crystal, space group, case, functional, remark, result
Zr2VC3, I4/mmm, -, r2SCAN+rVV10, -, density of states within about 0.2 eV of the Fermi energy 0.373 states/eV per atom
Mg₂Sc₂Cu₃Zn, "P4̄m2, No. 115", -, r2SCAN+SOC, -, density of states within about 0.2 eV of the Fermi energy 0.584 states/eV per atom
BaCu₂Al₃, "P6/mmm, No. 191", -, r2SCAN meta-GGA, -, density of states within about 0.2 eV of the Fermi energy 0.350 states/eV per atom; orientationally averaged unscreened plasma frequency 4.926 eV; ab-plane unscreened plasma frequency 4.709 eV; unscreened plasma frequency along c 5.333 eV; ρ0λ averaged over transport directions 15.48 10⁻¹⁶ Ω m²; resistivity–mean free path product in the basal plane 16.11 10⁻¹⁶ Ω m²
vanadium(IV) selenide (VSe₂), "P6₃/mmc, No. 194", fixed VS₂ cell, r2SCAN-L, -, density of states within about 0.2 eV of the Fermi energy 0.269 states/eV per atom; spin polarization ratio near the Fermi energy -21.51 %; highest spin magnetic moment among all atomic sites 0.868 μB
NbRuRhAl, I-4m2, on the lattice of NbRuNiAl, r2SCAN meta-GGA, -, density of states within about 0.2 eV of the Fermi energy 0.303 states/eV per atom; mean carrier speed at the Fermi energy 6.285 10⁵ m/s
Ta₂WMo, "P4mm, No. 99", -, TM, -, density of states within about 0.2 eV of the Fermi energy 0.615 states/eV per atom; mean carrier speed at the Fermi energy 6.936 10⁵ m/s
TiPS, "P4/nmm, No. 129", -, SCAN, -, density of states within about 0.2 eV of the Fermi energy 0.457 states/eV per atom
LuCoC₂, "Amm2, No. 38", shear strain of +2.25% between the [001] and [010] directions, DFT-LDA, -, density of states within about 0.2 eV of the Fermi energy 0.398 states/eV per atom
Ca2LaS3, P-3m1, -, r2SCAN+SOC, -, density of states within about 0.2 eV of the Fermi energy 0.272 states/eV per atom
ruthenium monosilicide (RuSi), "Pnma, No. 62", fixed PtSi cell, r2SCAN-L, -, density of states within about 0.2 eV of the Fermi energy 0.969 states/eV per atom
Ga₂Sb, "P6₃/mmc, No. 194", uniaxial strain ε = +1.2% along [0001], DFT (PBEsol), -, density of states within about 0.2 eV of the Fermi energy 0.394 states/eV per atom; applied uniaxial stress (σ > 0 for tension) 0.830 GPa
TiNi₂, "Fd3̄m, No. 227", -, HSE06 hybrid DFT, -, density of states within about 0.2 eV of the Fermi energy 0.538 states/eV per atom; shear modulus (VRH average) 77.55 GPa; VRH-averaged elastic modulus E 206.3 GPa; elastic tensor component C11 318.6 GPa; elastic tensor component C12 144.0 GPa; elastic tensor component C44 71.65 GPa
ZrCo₃B, "Pm3̄m, No. 221", -, HSE06 hybrid DFT, -, density of states within about 0.2 eV of the Fermi energy 0.073 states/eV per atom; shear modulus (VRH average) 114.2 GPa; VRH-averaged elastic modulus E 295.5 GPa; elastic tensor component C11 461.8 GPa; elastic tensor component C12 127.9 GPa; elastic tensor component C44 88.17 GPa
thallium thiogallate (TlGaS₂), "I4/mcm, No. 140", -, DFT (PBEsol), -, density of states within about 0.2 eV of the Fermi energy 0.128 states/eV per atom; shear modulus (VRH average) 14.06 GPa; VRH-averaged elastic modulus E 36.61 GPa; elastic tensor component C11 62.02 GPa; elastic tensor component C12 23.56 GPa; elastic tensor component C13 3.41 GPa
LuRh₂PtB, "P4/mmm, No. 123", -, HSE06 hybrid DFT, -, density of states within about 0.2 eV of the Fermi energy 0.039 states/eV per atom
RbAgAsCl₆, "C2, No. 5", -, DFT-LDA, "doubtful: the average over energy may be far from the value at the Fermi level itself, and can even change the other way", density of states within about 0.2 eV of the Fermi energy 0.573 states/eV per atom